formula	symmetry	case	theory	remark	volume [Å³ per atom]
AgNiCu2Al4	Pmmm	-	DFT (PBEsol)	-	13.4
FeNbAs2Cl2	No. 187	AFM, alternating (0001) planes	PBE+D3(BJ)	-	17.9
BaSrTi2O6	No. 8	ε_biax = +3% in the (001) plane	DFT (PBEsol)	-	12.7
TiSn3Te8	No. 166	-	DFT (PBEsol)	-	29.9
GaAl2As3	No. 44	-	SevenNet-l3i5+D3(BJ) (machine-learned potential)	-	22.9
ReSSe	No. 186	-	PBE+D3(BJ)	-	17.9
Ge2As2Te5	No. 164	at a pressure of 3 GPa	DFT-LDA	-	24.5
HfOS	No. 198	-	MACE-MPA-0 (machine-learned potential)	-	15.3
CaCu5-type LaCu5	-	-	SevenNet-0 (machine-learned potential)	-	15.8
K2Na2GeSe4	No. 70	-	DFT (r2SCAN)	-	30.6
Mo3ReS8	Pmm2	+1.6% biaxial strain in the (010) plane	GFN1-xTB (tight binding)	doubtful: it relaxed to a cell whose proportions differ from the given one's by over 8%	18.2
CdZnTe2	No. 160	-	DFT (PBE)	-	32.9